First-principles data

When LiBa2IrO6 (Fm-3m) is calculated with r²SCAN, the bulk modulus B0 is 94 GPa.
When 2H-VS2 is calculated with r2SCAN+rVV10, the bulk modulus B0 is 49 GPa.